Simulation summary

Calculations on the reaction Ni(acac)2(g) + 23/2 O2(g) → Ni(s) + 10 CO2(g) + 7 H2O(g) (acac: acetylacetonate) with ωB97M-V with measured sublimation enthalpies (remark: this method missed its lab check) yield a ΔrH(298 K) of -49.55 eV.
Calculations on the reaction Al(CH3)3(g) + RuO4(g) → RuAl(s) + 3/2 C2H6(g) + 2 O2(g) with CCSD(T) with measured sublimation enthalpies and rev-vdW-DF2's formation energy of the solid yield a ΔrH(298 K) of 0.08 eV.
Calculations on the reaction MoCl4(g) + 6 Si2Cl6(g) → MoSi2(s) + 10 SiCl4(g) with ωB97M-V with measured sublimation enthalpies and rev-vdW-DF2's formation energy of the solid (remark: this method missed its lab check) yield a ΔrH(298 K) of -6.28 eV.
Calculations on the overall TiSi(s) deposition reaction from Ti(C₆H₆)₂(g), SiCl₄(g) and 2 H₂(g), releasing 2 C₆H₆(g) and 4 HCl(g) with CCSD(T) with measured sublimation enthalpies and rev-vdW-DF2's formation energy of the solid yield a ΔrH(298 K) of 1.51 eV.
Calculations on the reaction 1/2 [ScCl3]2(g) + 4 SiH3N(CH3)2(g) → ScSi(s) + 4 CH3NCH2(g) + 3 SiH3Cl(g) + 7/2 H2(g) with CCSD(T) with measured sublimation enthalpies and rev-vdW-DF2's formation energy of the solid yield a ΔrH(298 K) of 6.61 eV.
With ωB97M-V with measured sublimation enthalpies, we obtain for the reaction 1/3 [CuI]3(g) + SiH(CH3)3(g) → Cu(s) + SiI(CH3)3(g) + 1/2 H2(g) (remark: this method missed its lab check) a ΔrH(298 K) of -0.60 eV.
With ωB97M(2) with measured sublimation enthalpies and rev-vdW-DF2's formation energy of the solid, we obtain for the reaction Al(C2H5)3(g) + NiCp(NO)(g) → NiAl(s) + 5 C2H4(g) + CO(g) + 1/2 N2(g) (remark: the same calculation in ωB97M-V missed its lab check) a ΔrH(298 K) of 0.10 eV.
With ωB97M-V with measured sublimation enthalpies and rev-vdW-DF2's formation energy of the solid, we obtain for the reaction 2 Ni(iPr-dad)2(g) + 9/2 [AlH(CH3)2]2(g) → Ni2Al3(s) + 6 AlH2(CH3)(g) + 12 CH3CCH(g) + 8 HCN(g) + 41/2 H2(g) (iPr-dad: 1,4-diisopropyl-1,4-diazabutadiene) (remark: this method missed its lab check) a ΔrH(298 K) of 42.69 eV.
Calculations on the reaction 1/2 [Cu(iPr-amd)]2(g) + 7/2 [AlH(CH3)2]2(g) → CuAl2(s) + Al(iPr-amd)(CH3)2(g) + 4 Al(CH3)3(g) + 7/2 H2(g) (iPr-amd: N,N'-diisopropylacetamidinate) with ωB97M-V with measured sublimation enthalpies and rev-vdW-DF2's formation energy of the solid (remark: this method missed its lab check) yield a ΔrH(298 K) of -0.37 eV.
Calculations on the reaction W(C6H6)2(g) + 3 N2H4(g) → W(s) + C6H6(g) + 6 HCN(g) + 6 H2(g) with ωB97M(2) with measured sublimation enthalpies (remark: the same calculation in ωB97M-V missed its lab check) yield a ΔrH(298 K) of 2.90 eV.
With CCSD(T) with measured sublimation enthalpies and rev-vdW-DF2's formation energy of the solid, we obtain for the reaction 5 Ti(CH₃)Cl₃(g) + 3 SiCl₄(g) + 16 H₂(g) → Ti₅Si₃(s) + 5 CH₄(g) + 27 HCl(g) a ΔrH(298 K) of 15.28 eV.
Calculations on the reaction 5 MoH2Cp2(g) + 6 SiH3Cl(g) → Mo5Si3(s) + 10 CpH(g) + 3 SiCl2(g) + 9 H2(g) with ωB97M-V with measured sublimation enthalpies and rev-vdW-DF2's formation energy of the solid (remark: this method missed its lab check) yield a ΔrH(298 K) of -1.30 eV.
Calculations on the reaction Ti(N(CH3)2)4(g) + 3 AlH3(N(CH3)3)(g) → Al3Ti(s) + 3 N(CH3)3(g) + 4 CH3NCH2(g) + 13/2 H2(g) with CCSD(T) with measured sublimation enthalpies and rev-vdW-DF2's formation energy of the solid yield a ΔrH(298 K) of 4.71 eV.
With ωB97M-V with measured sublimation enthalpies, we obtain for the reaction Ti(N(CH3)2)3Cp(g) + 6 H2(g) → Ti(s) + 3 HCN(g) + 8 CH4(g) (remark: this method missed its lab check) a ΔrH(298 K) of -1.16 eV.
Calculations on the reaction 3 Rh(Me-amd)(CO)2(g) + 2 Si2H6(g) → Rh3Si4(s) + 3 CH3NCCH2(g) + 3 HCN(g) + 6 CO(g) + 21/2 H2(g) (Me-amd: N,N'-dimethylacetamidinate) with ωB97M-V with measured sublimation enthalpies and rev-vdW-DF2's formation energy of the solid (remark: this method missed its lab check) yield a ΔrH(298 K) of 3.15 eV.
With ωB97M(2) with measured sublimation enthalpies, we obtain for the reaction Mo(CH2CHCH2)Cp(CO)2(g) + 14/3 O3(g) → Mo(s) + 6 CO2(g) + 4 CO(g) + 5 H2(g) (remark: the same calculation in ωB97M-V missed its lab check) a ΔrH(298 K) of -35.38 eV.
With CCSD(T) with measured sublimation enthalpies and rev-vdW-DF2's formation energy of the solid, we obtain for the reaction 4 AlH3(N(CH3)3)(g) + NiCp(NO)(g) → NiAl3(s) + AlCp(g) + 4 N(CH3)3(g) + 7/2 H2(g) + NH3(g) + H2O(g) a ΔrH(298 K) of -3.59 eV.
Calculations on the reaction Rh(EtCp)(chd)(g) + 13 HCOOH(g) → Rh(s) + 26 CO(g) + 43/2 H2(g) (chd: 1,3-cyclohexadiene) with ωB97M(2) with measured sublimation enthalpies (remark: the same calculation in ωB97M-V missed its lab check) yield a ΔrH(298 K) of 20.02 eV.
Calculations on the reaction Ru(C6H6)(tmm)(g) + 4 CH3CH(CH3)OH(g) → Ru(s) + 4 CH3C(CH2)OH(g) + 5 C2H4(g) (tmm: trimethylenemethane) with CCSD(T) with measured sublimation enthalpies yield a ΔrH(298 K) of 4.16 eV.
Calculations on the reaction Ni(CH2CHCH2)Cp(g) + 2 SiH3CH3(g) → NiSi2(s) + CpH(g) + 3/2 C2H2(g) + 7/2 H2(g) + 2 CH3(g) with ωB97M-V with measured sublimation enthalpies and rev-vdW-DF2's formation energy of the solid (remark: this method missed its lab check) yield a ΔrH(298 K) of 4.89 eV.
Calculations on the reaction Co(Me-amd)2(g) + 1/2 (CH3)2NNH2(g) → Co(s) + 9/2 C2H4(g) + 11/6 N2(g) + 4/3 NH3(g) (Me-amd: N,N'-dimethylacetamidinate) with ωB97M(2) with measured sublimation enthalpies (remark: the same calculation in ωB97M-V missed its lab check) yield a ΔrH(298 K) of 0.17 eV.
Calculations on the reaction Co(EtCp)2(g) + 2 SiH3N(CH3)2(g) → CoSi2(s) + 2 cyclo[C(CCH2)CHCHCHCH](g) + 2 CH3NCH2(g) + 7 H2(g) with ωB97M-V with measured sublimation enthalpies and rev-vdW-DF2's formation energy of the solid (remark: this method missed its lab check) yield a ΔrH(298 K) of 6.37 eV.
With ωB97M-V with measured sublimation enthalpies and rev-vdW-DF2's formation energy of the solid, we obtain for the reaction 5 TiI₄(g) + 4 SiCl₄(g) + 18 H₂(g) → Ti₅Si₄(s) + 16 HCl(g) + 20 HI(g) (remark: this method missed its lab check) a ΔrH(298 K) of 20.19 eV.
With ωB97M-V with measured sublimation enthalpies and rev-vdW-DF2's formation energy of the solid, we obtain for the reaction W((CH3)3CN)2(N(CH3)2)2(g) + 3 SiH2I2(g) → WSi2(s) + 2 CH3C(CH2)CH3(g) + 2 CH3NCH2(g) + SiI2(g) + 2 NH3(g) + 4 HI(g) (remark: this method missed its lab check) a ΔrH(298 K) of 4.35 eV.